Computed values

GGA-PBE run on L10 AgAu, -0.5% (100) biaxial strain finished: electronic density of states near the Fermi level (within about 0.2 eV) = 0.248 states/eV per atom, mean carrier speed at the Fermi energy = 11.35 10⁵ m/s, strain energy per atom = 0.549 meV per atom, half-trace of the in-plane stress tensor (compression negative) = -0.966 GPa
optB88-vdW run on TaNbC [P3m1] finished: electronic density of states near the Fermi level (within about 0.2 eV) = 0.307 states/eV per atom, mean carrier speed at the Fermi energy = 3.380 10⁵ m/s
rSCAN run on PtTi [Pm-3m], on the lattice of NiTi finished: electronic density of states near the Fermi level (within about 0.2 eV) = 1.148 states/eV per atom, mean carrier speed at the Fermi energy = 4.785 10⁵ m/s
GGA-PBEsol run on copper sulfide (CuS) [P4_2/mmc] finished: electronic density of states near the Fermi level (within about 0.2 eV) = 0.380 states/eV per atom, mean carrier speed at the Fermi energy = 6.417 10⁵ m/s, C11 = 127.0 GPa, C12 = 36.99 GPa, C13 = 77.66 GPa, C33 = 201.7 GPa
r2SCAN+rVV10 run on GeSb2Se4 [R-3m], [11-20]–[0001] shear strain: +3.38% (remark: doubtful) finished: electronic density of states near the Fermi level (within about 0.2 eV) = 0.344 states/eV per atom
GFN1-xTB (tight binding) run on niobium selenide (Nb2Se3) [P2_1/m], uniaxial strain ε = -1.2% along [100] finished: electronic density of states near the Fermi level (within about 0.2 eV) = 0.941 states/eV per atom, strain energy per atom = 0.902 meV per atom, uniaxial normal stress (compression negative) = -1.324 GPa
GGA-PBE run on hafnium molybdenum nitride (HfMoN2) [P-3m1] finished: electronic density of states near the Fermi level (within about 0.2 eV) = 0.270 states/eV per atom, mean carrier speed at the Fermi energy = 3.883 10⁵ m/s
GGA-PBE run on Li-Ag-In compound Li2Ag3In3 [Cm], +3% equibiaxial strain in (001), other strain components zero (remark: doubtful: the k-mesh, or the interpolation on it, may be too coarse) finished: electronic density of states near the Fermi level (within about 0.2 eV) = 0.325 states/eV per atom
vdW-DF run on NbZrN2 [P3m1], +1.5% shear strain between [0001] and [1-100] finished: electronic density of states near the Fermi level (within about 0.2 eV) = 0.738 states/eV per atom, mean carrier speed at the Fermi energy = 2.770 10⁵ m/s, strain energy per atom = 0.384 meV per atom, shear stress τ = 0.575 GPa
LDA run on Mn-Al compound MnAl [P4/mmm] finished: electronic density of states near the Fermi level (within about 0.2 eV) = 0.604 states/eV per atom, mean carrier speed at the Fermi energy = 4.394 10⁵ m/s, spin polarisation near the Fermi level = -38.82 %, maximum atom-resolved spin moment = 2.152 μB [measured: MnAl (τ, P4/mmm): ordered moment 1.94 μB (for Mn)]
r²SCAN run on Co4NiIrCu2 [P2/m] finished: electronic density of states near the Fermi level (within about 0.2 eV) = 0.928 states/eV per atom, spin polarisation near the Fermi level = -64.57 %, maximum atom-resolved spin moment = 1.993 μB
GGA-PBEsol run on Sr-Pb compound SrPb [Cmcm], uniaxial strain ε = +1% along [100] finished: electronic density of states near the Fermi level (within about 0.2 eV) = 0.439 states/eV per atom, mean carrier speed at the Fermi energy = 4.415 10⁵ m/s, strain energy per atom = 0.459 meV per atom, uniaxial normal stress (compression negative) = 0.488 GPa